With HSE06+BSE, we obtain for Al3BN4 (P-43m, cubic) ((110)-plane biaxial strain: -0.5%) a refractive index at 589 nm with excitons of 2.218.
With PET-MAD-S 1.6 (machine-learned potential), we obtain for TiCuGaAl (Pmmm, orthorhombic) a shear modulus (Hill average) of 60.96 GPa, a Young's modulus (Hill average) of 153.4 GPa, a Poisson's ratio (Hill average) of 0.258, a longitudinal speed of sound in a polycrystal of 5.540 km/s, a transverse speed of sound in a polycrystal of 3.164 km/s and an elastic Debye temperature of 432.4 K.
With DFT-r2SCAN, we obtain for MgRuO4 (P2/c, monoclinic) a lattice constant a of 4.532 Å, a lattice constant b of 5.598 Å, a lattice constant c of 5.039 Å, a density of 4.924 g/cm³, a mean distance to the nearest neighbour of 1.885 Å and a β of the conventional cell of 92.22 °.
With DFT-HSE06, we obtain for Sn2Si3 (Imm2, orthorhombic) (remark: doubtful) a calculated band gap of 0.21 eV.
Calculations on Hf4RhZn (P4/mmm, tetragonal) ((001)-plane biaxial strain: +3%) with DFT-r2SCAN yield a density of states within about 0.2 eV of the Fermi level of 0.578 states/eV per atom, an energy relative to the unstrained cell of 20.68 meV/atom and a mean in-plane stress, positive in tension of 5.663 GPa.
Calculations on AlB2N3 (P3m1, trigonal) (at a pressure of 4.5 GPa) with vdW-DF2 yield a volume of 7.6 Å³/atom.
Calculations on Zn2GaPN4 (I-4, tetragonal) with DFT (LDA) yield an elastic constant C13 of 165.0 GPa, an elastic constant C33 of 292.8 GPa, an elastic constant C44 of 152.0 GPa, a Poisson's ratio (Hill average) of 0.276, a longitudinal speed of sound in a polycrystal of 7.822 km/s and a transverse speed of sound in a polycrystal of 4.354 km/s.
With DFT-PBEsol, we obtain for MgCd3S2Te2 (P3m1, trigonal) a shear modulus (Hill average) of 13.86 GPa, a Young's modulus (Hill average) of 37.86 GPa, an elastic constant C11 of 66.07 GPa, an elastic constant C12 of 38.94 GPa, an elastic constant C13 of 34.05 GPa and an elastic constant C33 of 78.23 GPa.